Computed values

Ca2Au7Zn2 (C2/m) by r2SCAN meta-GGA -> resistivity–mean free path product along the worst axis 29.5 ×10⁻¹⁶ Ω m²
lithium silver manganese bromide (Li₂AgMnBr₆) (P1) by r2SCAN+U+rVV10 -> number of electrons in occupied 4d states per Ag atom 9.7, silver 4d band centre (filled states only, Fermi level at zero) -3.18 eV, number of electrons in occupied 3d states per Mn atom 5.2, manganese 3d band centre (filled states only, Fermi level at zero) -3.76 eV, number of electrons in occupied 4p states per Br atom 5.6, bromine 4p band centre (filled states only, Fermi level at zero) -2.25 eV
sodium cerium sulfide (NaCe₄S₅) (I4/m) by r2SCAN meta-GGA -> number of electrons in occupied 5d states per Ce atom 2.0, number of electrons in occupied 4f states per Ce atom 1.2, cerium 4f band centre (filled states only, Fermi level at zero) -0.63 eV, number of electrons in occupied 3p states per S atom 4.6, sulfur 3p band centre (filled states only, Fermi level at zero) -4.38 eV
scandium platinum antimonide (Sc₂Pt₉Sb) (P4/mmm) by r2SCAN meta-GGA -> volume per atom 16.0 Å³ per atom
Ca-Pd-In compound CaPd₅In₂ (Immm) by r2SCAN meta-GGA -> mean Ca Bader volume 12.6 Å³, mean Pd Bader volume 20.3 Å³, mean In Bader volume 18.9 Å³
AgBi₂Se₃Cl (P2₁/m) by r2SCAN+rVV10 -> DOS effective mass md* of the conduction band 0.32 m₀, effective density of states in the conduction band at 300 K 4.5e+18 cm⁻³, energy of the next conduction band above the lowest one 0.44 eV, hole mass 0.55 m₀, effective hole mass for density of states calculations 2.4 m₀, NV (300 K) 9.4e+19 cm⁻³
Y-Rh compound Y₂Rh (Pnma) by r2SCAN meta-GGA -> average interband ε₂ between 800 and 2500 nm 30
Cu2Se3O6 (P-1) by r2SCAN+rVV10 -> number of electrons in occupied 3d states per Cu atom 9.3, occupied Cu 3d band center relative to the valence band maximum -2.06 eV, number of electrons in occupied 4p states per Se atom 2.6, occupied Se 4p band center relative to the valence band maximum -5.08 eV, number of electrons in occupied 2p states per O atom 4.7, occupied O 2p band center relative to the valence band maximum -4.69 eV
Nb2V3Mo (R-3m) by r2SCAN meta-GGA -> R at λ = 450 nm 64 %, R at λ = 550 nm 62 %, R at λ = 633 nm 62 %, R at λ = 650 nm 63 %
Zn₇(SO₄)₂(OH)₁₀ (P1̄) by r2SCAN meta-GGA -> effective mass of electrons at an angle of 15° to the crystallographic a axis 0.42 m₀, effective mass of electrons at an angle of 14° to [011̄] 0.44 m₀, effective mass of electrons at an angle of 17° to [11̄1̄] 0.49 m₀
Mg-In compound Mg₇In₃ (C2/m) by r2SCAN meta-GGA -> incompressibility 45 GPa
Pd-Sn-Bi compound Pd₈Sn₂Bi (Immm) by r2SCAN meta-GGA -> plasma energy 4.16 eV, root mean square (RMS) electron velocity on the Fermi surface 5.61 ×10⁵ m/s, ρ0λ product 17.3 ×10⁻¹⁶ Ω m², min. plasma freq. 3.59 eV, maximum plasma frequency 4.47 eV, ρ0λ along the best axis 15.1 ×10⁻¹⁶ Ω m²
rubidium americium sulfide (RbAmS₂) (R3̄m) by r2SCAN+rVV10 -> formation energy from the elements -1.88 eV atom⁻¹
calcium chromium oxide (Ca₃Cr₂O₇) (Cmc2₁) by r2SCAN+U -> shear modulus μ 83.2 GPa, Young's modulus E 214 GPa, Poisson ratio 0.28, density 4.13 g/cm³, bulk modulus (K) 165 GPa, universal anisotropy index (5G_V/GR + KV/KR − 6) 0.15
C₂₈H₂₂N₄ (P1̄) by r2SCAN+rVV10 -> computed minimum direct band gap 2.03 eV
barium cobalt oxide (Ba₃CoO₄) (C2/c) by r2SCAN+U -> Curie-Weiss temperature θCW 6.0 K
Sc-Ag-Al compound Sc₃Ag₂Al₂ (Cmmm) by r2SCAN meta-GGA -> volume per atom 19.3 Å³ per atom
Ca10Bi3Sb3 (P-62m) by r2SCAN+rVV10 -> Fermi-level density of states 0.096 per eV per atom
sodium bismuth magnesium chloride (NaBiMgCl₆) (P3̄1c) by r2SCAN+rVV10 -> mn* parallel to the (001) plane 1.1 m₀, electron effective mass along c 7.6 m₀
Zr₄NSe₅ (C2/m) by r2SCAN meta-GGA -> volume per atom 21.2 Å³ per atom
V-Mn-Ru compound VMnRu₂ (Fm3̄m) by r2SCAN meta-GGA -> ε2 at 3 eV excluding the intraband (Drude) term 27, ε2 at 5 eV excluding the intraband (Drude) term 12
SrTiTaIr2 (I-4m2) by r2SCAN meta-GGA -> magnitude of the Ti quadrupole coupling constant 30.0 MHz, max. NQR freq. (Ti) 6.43 MHz, EFG Vzz (Ta) 23.2 ×10²¹ V/m², EFG asymmetry parameter η at the Ta site 0.00, magnitude of the Ta quadrupole coupling constant 1781 MHz, max. NQR freq. (Ta) 382 MHz
C₂₁H₁₂ClN₃O (P1̄) by r2SCAN+rVV10 -> number of electrons in occupied 2p states per C atom 2.6, occupied C 2p band center relative to the valence band maximum -5.11 eV, number of electrons in occupied 1s states per H atom 0.7, occupied H 1s band center relative to the valence band maximum -6.07 eV, number of electrons in occupied 2p states per O atom 4.0, occupied O 2p band center relative to the valence band maximum -5.33 eV
Fe₅V(PO₄)₆ (P1) by HSE06 hybrid DFT -> computed energy band gap 1.38 eV